Calculated properties

Compound  System  Functional  Remark  Result
reaction Ir(cyclo[CCH2CH2CHCHCH2CH2CH])(Cp)* → Ir(Cp)* + cyclo[CCH2CH2CHCHCH2CH2CH]* on Ir(211)  -  harmonic transition-state theory on rev-vdW-DF2  this method missed its lab check on barriers; the barrier may be far too high, as the path may not begin at the reactant's lowest pose  lg(k_fwd/s⁻¹) at 200 °C 4.7; lg(k_fwd/s⁻¹) at 300 °C 6.2; lg(k_fwd/s⁻¹) at 400 °C 7.3; log10(k_rev/s⁻¹) at 300 °C, per site at unit coverages -1.3
the reaction Rh(cod)(Cp)* → Rh(cyclo[CCH2CH2CHCHCH2CH2CH])(Cp)* + H* on Rh(211)  cod: 1,5-cyclooctadiene  harmonic transition-state theory on rev-vdW-DF2  this method missed its lab check on barriers; an adsorbate's ring lies on the surface, and has nearly left its metal  lg(k_fwd/s⁻¹) at 200 °C 10.4; lg(k_fwd/s⁻¹) at 300 °C 10.9; lg(k_fwd/s⁻¹) at 400 °C 11.2; log10(k_rev/s⁻¹) at 300 °C, per site at unit coverages -4.1
dissociation of adsorbed CH₃CH(CH₃)OH into adsorbed CH₃CH(CH₃)O and H on CO-precovered Mo(110) (10.7 CO per nm²)  1.12 nm² of surface per periodic cell  harmonic transition-state theory on optB88-vdW//rev-vdW-DF2  the same calculation in rev-vdW-DF2 missed its lab check on clean surfaces' barriers; may be too fast, as any rise to the separated fragments isn't counted  lg(k_fwd/s⁻¹) at 200 °C 1.3; lg(k_fwd/s⁻¹) at 300 °C 2.9; lg(k_fwd/s⁻¹) at 400 °C 4.0; log10 of the reactive uptake coefficient at 300 °C, excluding site blocking by the layer -10.0
the reaction Ru(acac)(CO)2* → Ru(acac)(CO)* + CO* on Ru(0001)  acac: acetylacetonate  harmonic transition-state theory on RPBE//rev-vdW-DF2  a ligand is bound by another atom than usual  lg(k_fwd/s⁻¹) at 200 °C 13.0; lg(k_fwd/s⁻¹) at 300 °C 13.1; lg(k_fwd/s⁻¹) at 400 °C 13.1
fragmentation of surface-bound Ni(CH₃NC(CH₃)NCH₂) into adsorbed atomic nickel and adsorbed CH₃NC(CH₃)NCH₂ on the aluminum-terminated NiAl(100) facet  -  harmonic transition-state theory on r²SCAN+rVV10//rev-vdW-DF2  the same calculation in rev-vdW-DF2 missed its lab check on barriers; the saddle has no imaginary mode on a rigid slab; an earlier saddle may be higher  lg(k_fwd/s⁻¹) at 200 °C 3.1; lg(k_fwd/s⁻¹) at 300 °C 4.7; lg(k_fwd/s⁻¹) at 400 °C 5.9; log10(k_rev/s⁻¹) at 300 °C, per site at unit coverages 3.1
reaction Al(Me-amd)(CH3)2* → Al(Me-amd)(CH3)* + CH3* on Al/Cu-terminated η2-CuAl(001) (axes b < c < a)  Me-amd: N,N'-dimethylacetamidinate  harmonic transition-state theory on rev-vdW-DF2  this method missed its lab check on barriers  lg(k_fwd/s⁻¹) at 200 °C 9.1; lg(k_fwd/s⁻¹) at 300 °C 9.9; lg(k_fwd/s⁻¹) at 400 °C 10.5; log10(k_rev/s⁻¹) at 300 °C, per site at unit coverages 2.6; log₁₀ of the surface reaction probability per collision from the gas phase at 300 °C 0.0
reaction Hf(CH3O)(MeCp)2(CH3)* + H* → Hf(CH3O)(MeCp)2* + CH4* on Hf/N-terminated HfN(100)  -  harmonic transition-state theory on rev-vdW-DF2  this method missed its lab check on barriers; the barrier may be far too high, as the path may not begin at the reactant's lowest pose  log10 k_fwd (s⁻¹ per site, unit coverages) at 200 °C -12.5; log10 k_fwd (s⁻¹ per site, unit coverages) at 300 °C -8.4; log10 k_fwd (s⁻¹ per site, unit coverages) at 400 °C -5.4; log10(k_rev/s⁻¹) at 300 °C, per site at unit coverages -7.4
SiICH₂CHCH₂* → SiCH₂CHCH₂* + I* on Co/Si-terminated CoSi₂(110)  -  harmonic transition-state theory on r²SCAN+rVV10//rev-vdW-DF2  the same calculation in rev-vdW-DF2 missed its lab check on barriers; the surface itself rearranges  lg(k_fwd/s⁻¹) at 200 °C 8.1; lg(k_fwd/s⁻¹) at 300 °C 8.8; lg(k_fwd/s⁻¹) at 400 °C 9.4